second intermediate along the reaction coordinate for Si–N cleavage by H$_{2}$F$_{3}$⁻ in water (SiCN modeled as a Si(CH$_{3}$)$_{2}$(NH$_{2}$)-NHSiH$_{3}$ cluster), 3 further explicit waters, etchant at 1 mol/L, associative path; at this point: adduct / ωB97M-V/SMD//B3LYP-D4 / WBI of the Si–N bond to the leaving group: 0.60 / IAO partial charge of the central Si: 1.64 e / leaving N atom charge (IAO): -0.97 e / bond order (Wiberg) of the new Si–F linkage: 0.46
SiH(CH$_{3}$)$_{3}$* → SiH(CH$_{3}$)$_{2}$* + CH$_{3}$* on Cu(111) / harmonic transition-state theory on r²SCAN+rVV10//rev-vdW-DF2 (remark: the same calculation in rev-vdW-DF2 missed its lab check on barriers; a lower path, on which other bonds change too, may exist; only an estimate, as no saddle converged) / 200 °C forward rate constant, log10(k/s⁻¹): 1.7 / 300 °C forward rate constant, log10(k/s⁻¹): 3.4 / 400 °C forward rate constant, log10(k/s⁻¹): 4.6 / log10 of the reverse rate coefficient in s⁻¹ per surface site at 300 °C, for unit coverages of the reacting species: 5.9 / log₁₀ of the surface reaction probability per collision from the gas phase at 300 °C: -6.1
LiF(100), ligand transfer F* + PCl3 → Cl* + PFCl2, which hands Cl to a top Li atom (originally bonded to 5 F), 1.18 nm² cell / rev-vdW-DF2//r²SCAN+rVV10 (remark: not checked against measurements) / adsorption energy of the reactant in the initial state, negative when bound: -0.33 eV / ΔE (separated reactants → separated products, most stable surface structure found): 0.12 eV
first transition state in the aqueous cleavage of the Si-O bond of Si(NH2)3-OSiH3 (a cluster model of silicon oxynitride) by H2PO4⁻, 3 further explicit waters, etchant at 1 mol/L, associative path; at this point: Si-O forms and H transfer / B3LYP-D4/C-PCM / Si–O(leaving group) distance: 1.657 Å / abs(ν$_{imag}$): 98 cm-1 / forming Si–O bond distance: 2.361 Å / angle between the forming bond and the leaving-group bond: 175 °
free-standing (01-11) La$_{2}$O$_{3}$ slab (hexagonal, P-3m1) comprising 6 cation layers, Miller-indexed on a 3.9 × 3.9 × 6.1 Å cell, 2×1 surface supercell, 1 × (1 O → 2 Cl) on each face per 55 Å² cell / r²SCAN+rVV10 (remark: not checked against measurements) / (d_1,2 − d$_{bulk}$)/d$_{bulk}$ for cation planes numbered from the surface (mean over both sides of the slab): -0.6 % / (d_2,3 − d$_{bulk}$)/d$_{bulk}$ for cation planes numbered from the surface (mean over both sides of the slab): 2.1 % / (d_3,4 − d$_{bulk}$)/d$_{bulk}$ for cation planes numbered from the surface (mean over both sides of the slab): -0.6 %
Q³ α-cristobalite SiO$_{2}$(101) surface (4.9 SiOH nm⁻²), band of the Si-O stretch of O bonded to Hf and Si (mixed with the Hf-O stretch of O bonded to Hf and Si; one mode per cell) at the reacting site before the step O-HfI3* + H2S → O-HfI2(SH)* + HI (earlier: HfI4 binds at O-H and loses I as HI), cell area 1.6 nm² / rev-vdW-DF2 (remark: not checked against measurements) / infrared intensity I$_{⊥}$ (per cell, field perpendicular to the surface plane): 400 km/mol
SiH$_{3}$ adsorbed on the Si-terminated (111) face of NiSi$_{2}$ after preadsorption of 5.2 CH$_{3}$ species per nm², surface cell area 1.15 nm² / optB88-vdW//rev-vdW-DF2 (remark: the same calculation in rev-vdW-DF2 missed its lab check on clean surfaces) / formation energy referenced to gas-phase SiH$_{4}$ and H$_{2}$: -0.46 eV / weakening of adsorption relative to the clean surface (positive if weaker): 0.20 eV
the reaction CuI* → Cu* + I* on Al-terminated θ-CuAl2(001) precovered with 6.8 CH3 per nm², 1.46 nm² cell / r²SCAN+rVV10//rev-vdW-DF2 (remark: this method puts whole depositions too far uphill; the surface itself rearranges; the layer rearranges into a higher form than its reference, and a lower one may exist; an adsorbed atom has sunk below the surface) / reaction energy relative to isolated adsorbed species, without coadsorbate interactions: -0.54 eV
N interface diffusion at the Cu(111) ∥ Ti(0001) CSL interface, 4:3 interface supercell, azimuthal rotation 30°, misfit strain of -0.6% and -0.6% taken up by Ti / r²SCAN (remark: this method missed its lab check; an idealized interface; metastable, as the host can rebuild around the defect) / substitutional N energy relative to the most stable N site there: 0.79 eV
(110)-oriented silicon with hydrogen surface termination outside the reaction site, band of the bend of GeH bonded to Ge and two Si (2 modes per cell) at the reacting site after the step PH3(g) → PH2* + H* (at two bonded surface atoms (bare Ge and bare Ge)), cell area 1.3 nm² / r²SCAN+rVV10 (remark: the product may have lower forms) / harmonic wavenumber of the lowest mode in the band: 568 cm-1 / position of the band's highest-lying mode in the harmonic approximation: 582 cm-1
reaction Ru(dmpd)2* → Ru(dmpd)* + dmpd* on Ru(10-15) precovered with 5.9 O per nm², 1.69 nm² cell, dmpd: 2,4-dimethylpentadienyl / rev-vdW-DF2 (remark: this method missed its lab check on clean surfaces' barriers; the layer rearranges into a higher form than its reference, and a lower one may exist; the search may have missed a lower arrangement of the layer; only an estimate, as no saddle converged; it binds differently on the clean surface; DFT didn't follow the whole path; the clean surface's value is doubtful) / ΔE$_{a}$,app (covered − clean), with gas-phase reference states: 2.39 eV
theta-Al$_{2}$O$_{3}$ (C2/m), N–Si complex (NO–SiAl), charge +1, spin 1/2, on the Al site with 4 O at a mean 1.77 Å and the O site with 3 Al at a mean 1.79 Å, about C1 symmetry, nucleus: Al with 5 O at 1.87 to 2.00 Å and 1 N at 1.97 Å, 1.97 Å from the atom with the most spin / DD-PBE0 on HSE06 geometries / ²⁷Al nuclear quadrupole coupling constant (NQCC): 3.84 MHz / spin density integrated over the atom's Voronoi cell: -0.004 electrons